DFT-HSE06 run on ordered CsTe0.5Se1.5 (No. 198) finished: calculated least direct gap = 2.11 eV
r2SCAN+rVV10 run on Mg4GeBiI (No. 164) finished: shear modulus = 19 GPa, Young's modulus = 47 GPa
r2SCAN+U+rVV10 run on CuTa2O6 (copper(II) tantalate) (No. 136), (110) face finished: ionization energy = 6.89 eV
DFT-r2SCAN run on ErNi2Al (P63/mmc) finished: formation energy = -0.60 eV/atom
r2SCAN+rVV10, against HSE06's band edges run on Cs2HfCl6 (cesium hafnium chloride) (No. 225), sulfur at the chlorine position finished: defect's donor level, below the conduction-band bottom = 3.82 eV, defect's acceptor level, above the valence-band top = 2.65 eV, defect's deepest level, from the nearer band edge = 2.65 eV, peak energy of the acceptor's emission = 1.77 eV, defect's classical barrier to capture = 0.70 eV
DFT-r2SCAN run on AlGe14Si (No. 216) finished: density = 4.88 g/cm³, energy above competing phases = 30 meV/atom, cohesive energy = 3.88 eV/atom, states at Fermi level = 0.20 per eV per atom
a fit to the RPA's screening (on r2SCAN's bands) run on β-gallium(II) sulfide finished: inverse range of the screening = 1.22 Å⁻¹
HSE06+D3 run on Cd7Zn2(OH)Se2S6Cl (No. 11) finished: volume = 22.4 Å³/atom
DFT-HSE06 run on SiTe2 (silicon ditelluride) (No. 82) finished: calculated least direct gap = 2.09 eV, calculated band gap with spin-orbit coupling = 2.11 eV
r2SCAN+rVV10, from the elastic constants run on GdO (P3m1) finished: longitudinal sound speed of a polycrystal = 4.27 km/s, shear sound speed of a polycrystal = 2.17 km/s, Debye temperature from the elastic constants = 279 K
DFT-r2SCAN run on Ta5Nb4Cd3P6S6 (No. 189) finished: volume = 18.2 Å³/atom
DFT-r2SCAN run on RuPd7Si4 (No. 215) finished: formation energy = -0.64 eV/atom
a search for surface states (r2SCAN) run on Sr3W2O9 (No. 15) (remark: may differ on a face or cut of like energy) finished: calculated reach of empty surface states into the gap = 0.01 eV, calculated reach of filled surface states into the gap = 0.00 eV, calculated part of the gap that surface states fill = 0.01 eV
DFT-r2SCAN run on CuAlHf2N4 (No. 156), (0001) face finished: surface energy = 1.87 J/m2
DFT-r2SCAN run on CdPa2O6 (No. 162), without spin polarization finished: formation energy = -3.14 eV/atom
r2SCAN+rVV10 run on Pb13Bi10Te15 (No. 8) finished: net magnetic moment = 0.05 μB/atom
DFT-PBEsol run on TlTaO3 (No. 221) finished: mean surface energy of the equilibrium shape = 0.53 J/m², share of the equilibrium shape on its main form of face = 100 %, flatness of the equilibrium shape = 1, elongation of the equilibrium shape = 1, sphericity of the equilibrium shape = 0.95, formation energy of a 5 nm particle = -2.167 eV per atom
DFT-r2SCAN run on LiPa3O8 (No. 190) finished: calculated least direct gap = 3.27 eV
r2SCAN+rVV10 run on Nb2MoO6(SO4)2 (No. 2) finished: bulk modulus = 41 GPa
r2SCAN+U run on YMoO3 (No. 62) finished: density = 6.25 g/cm³, energy above competing phases = -22 meV/atom
r2SCAN, against HSE06's band edges run on Sc2W3O12 (Pbcn), interstitial H finished: defect's donor level, below the conduction-band bottom = 1.38 eV, defect's acceptor level, above the valence-band top = 4.36 eV, defect's deepest level, from the nearer band edge = 1.38 eV, formation energy of interstitial H⁺ at the valence-band top, from H2 gas = -2.33 eV
r2SCAN+U run on CaLa2Co2Si3O12 (I41/acd), neutral O vacancy finished: change of the net moment by a vacancy = 0.00 μB
DFT-r2SCAN run on Ba2YRe2Co2Si4 (I-4m2), (001) surface finished: work function = 2.41 eV
r2SCAN+rVV10 run on Hf3Ru4Bi (No. 229) (remark: with spin-orbit coupling) finished: energy above competing phases = 168 meV/atom